harmonic transition-state theory on RPBE//rev-vdW-DF2 predicts that SiHCl3* → SiCl3* + H* on Cl-precovered, Si-terminated TaSi2(10-12) (7.9 Cl/nm²) (1.53 nm² cell) (remark: the surface itself rearranges; counts from the reactant's rearranged layer; the top may be too high, as its layer is in a higher form than the reactant's; may include a further rebuilding of the surface; may be too fast, as any rise to the separated fragments isn't counted) has a log10 of the unblocked reaction probability per gas-surface encounter at 300 °C (no blocking by the layer) of -28.2.

harmonic transition-state theory on r2SCAN+rVV10//rev-vdW-DF2 gives BH2OC(CH3)(CHC(CH3)(O))* → BH2* + acac* on Ir(100) (acac: acetylacetonate) (remark: the same calculation in rev-vdW-DF2 missed its lab check on barriers; the barrier may be far too high, as the path may not begin at the reactant's lowest pose; a reactant or product has no intact minimum; further bonds break past the saddle) a log10 of the reactive sticking probability at 300 °C of 0.0.

harmonic transition-state theory on r2SCAN+rVV10//rev-vdW-DF2 predicts that the reaction CH3CH(CH3)OH* → CH3CH(CH3)O* + H* on Ru(0001) precovered with 1.3 dmbd per nm² (1.59 nm² cell, dmbd: 2,3-dimethylbutadiene) (remark: the same calculation in rev-vdW-DF2 missed its lab check on clean surfaces' barriers; any barrier to entering the layer is left out; may be too fast, as any rise to the separated fragments isn't counted) has a log10 of the unblocked reaction probability per gas-surface encounter at 300 °C (no blocking by the layer) of 0.0.

harmonic transition-state theory on RPBE//rev-vdW-DF2 gives the elementary step SiCl4* → SiCl3* + Cl* on the Ni/Si-terminated NiSi(111) surface precovered by 0.6 iPr-dad nm⁻² (1.54 nm² cell, iPr-dad: 1,4-diisopropyl-1,4-diazabutadiene) (remark: the saddle is mainly another motion than the bond's breaking; may be too fast, as any rise to the separated fragments isn't counted) a log10 of the unblocked reaction probability per gas-surface encounter at 300 °C (no blocking by the layer) of -11.9.